{"compound": "WNi4", "space_group": "R-3m", "system": "on the lattice of WPd4", "method": "AM05", "net magnetic moment μ [μ_B/atom]": 0.41}
{"compound": "VS2", "space_group": "R-3m", "system": "+0.8% biaxial strain in the (0001) plane", "method": "PBEsol+SOC", "net magnetic moment μ [μ_B/atom]": 0.11}
{"compound": "Ni2MoMgC", "space_group": "P4/mmm, No. 123", "system": "on the lattice of MgFeNi2C", "method": "MVS", "net magnetic moment μ [μ_B/atom]": 0.30}
{"compound": "Ga2NiS4", "space_group": "C2/m, No. 12", "system": "-4.5% uniaxial strain along [010]", "method": "PBE0", "net magnetic moment μ [μ_B/atom]": 0.00}
{"compound": "Al3Co2Nb3", "space_group": "P-62m, No. 189", "method": "GGA-PBEsol", "net magnetic moment μ [μ_B/atom]": 0.20}
{"compound": "EuAgSn3", "space_group": "I4mm", "method": "HSE", "net magnetic moment μ [μ_B/atom]": 1.41}
{"compound": "BiRh4Mn4Sb3", "space_group": "P-43m, No. 215", "method": "HSE03", "net magnetic moment μ [μ_B/atom]": 1.34}
{"compound": "Mn3FeNi2", "space_group": "P4/mmm", "method": "AM05", "net magnetic moment μ [μ_B/atom]": 1.94}
{"compound": "PdNO2F6", "space_group": "Cmmm", "system": "at 1.5 GPa", "method": "GGA-PBEsol", "net magnetic moment μ [μ_B/atom]": 0.09}
{"compound": "NiNaO2", "space_group": "P2_1/c, No. 14", "system": "+4.5% shear strain between [100] and [010]", "method": "vdW-DF-C09", "net magnetic moment μ [μ_B/atom]": 0.25}
{"compound": "SnGaMn", "space_group": "I4mm, No. 107", "method": "PBEsol+SOC", "net magnetic moment μ [μ_B/atom]": 0.00}
{"compound": "V4NiZn5O16", "space_group": "C2/m, No. 12", "method": "LDA+U", "net magnetic moment μ [μ_B/atom]": 0.08}
{"compound": "CoFeMoSi", "space_group": "F-43m, No. 216", "method": "WC", "net magnetic moment μ [μ_B/atom]": 0.65}
{"compound": "CaCoOS", "space_group": "Cmc21", "system": "+4.5% shear strain between [010] and [100]", "method": "HISS", "net magnetic moment μ [μ_B/atom]": 0.00}
{"compound": "Rb2MnF4", "space_group": "I4/mmm", "method": "GGA-PBEsol", "remark": "not the ground state", "net magnetic moment μ [μ_B/atom]": 0.71}
{"compound": "Ga3Co6NbTi2", "space_group": "Immm, No. 71", "method": "r²SCAN", "net magnetic moment μ [μ_B/atom]": 0.33}
{"compound": "ZnCoMn2", "space_group": "P4mm, No. 99", "system": "+0.75% biaxial strain in the (100) plane", "method": "GGA-PBEsol", "remark": "doubtful", "net magnetic moment μ [μ_B/atom]": 0.36}
{"compound": "Co8Cr", "space_group": "I4/mmm, No. 139", "method": "optB88-vdW", "remark": "doubtful", "net magnetic moment μ [μ_B/atom]": 0.91}
{"compound": "SrNi2Cu3", "space_group": "P6/mmm", "system": "on the lattice of SrNi2Zn3", "method": "WC", "net magnetic moment μ [μ_B/atom]": 0.00}
{"compound": "CaCo2O6", "space_group": "P-31m", "system": "+0.75% uniaxial strain along [11-20]", "method": "r²SCAN", "net magnetic moment μ [μ_B/atom]": 0.44}
{"compound": "AlNiCo2", "space_group": "P4/mmm, No. 123", "system": "-2% uniaxial strain along [110]", "method": "HSE", "net magnetic moment μ [μ_B/atom]": 0.84}
{"compound": "SnCoCu2Se4", "space_group": "I-42m, No. 121", "method": "HSE", "net magnetic moment μ [μ_B/atom]": 0.00}
{"compound": "PdMnO4", "space_group": "P-1, No. 2", "method": "r²SCAN", "net magnetic moment μ [μ_B/atom]": 0.00}
{"compound": "ZrGd3O", "space_group": "P-4m2, No. 115", "system": "-4.5% uniaxial strain along [001], other dimensions held", "method": "GGA-PBEsol", "net magnetic moment μ [μ_B/atom]": 0.00}
{"compound": "SnCoNa2I6", "space_group": "R3, No. 146", "method": "PBEsol+SOC", "net magnetic moment μ [μ_B/atom]": 0.23}
{"compound": "Cu3Ti2Hf", "space_group": "P-3m1, No. 164", "method": "r2SCAN+D3(BJ)", "net magnetic moment μ [μ_B/atom]": 0.47}
{"compound": "D019 WCo3", "space_group": "P63/mmc", "system": "-3% uniaxial strain along [0001]", "method": "GGA-PBEsol", "net magnetic moment μ [μ_B/atom]": 0.12}
{"compound": "UNa3O4", "space_group": "I4/mmm, No. 139", "method": "r2SCAN+SOC", "net magnetic moment μ [μ_B/atom]": 0.12}
{"compound": "D022-Mn3Ga", "space_group": "I4/mmm", "system": "+2% uniaxial strain along [001], other dimensions held", "method": "optB88-vdW", "net magnetic moment μ [μ_B/atom]": 0.45, "lab value": "unstrained Mn3Ga (tetragonal D0_22, I4/mmm): saturation moment per atom = 0.25 μB (approximate value)"}
{"compound": "AlInEuGe2", "space_group": "P3m1, No. 156", "method": "r²SCAN", "net magnetic moment μ [μ_B/atom]": 1.39}
{"compound": "NiCoLaP2", "space_group": "I-4m2, No. 119", "system": "-1% biaxial strain in the (001) plane", "method": "r²SCAN", "net magnetic moment μ [μ_B/atom]": 0.32}
{"compound": "HgMn3Te4", "space_group": "R3m, No. 160", "method": "r2SCAN+rVV10", "remark": "not the ground state", "net magnetic moment μ [μ_B/atom]": 1.88}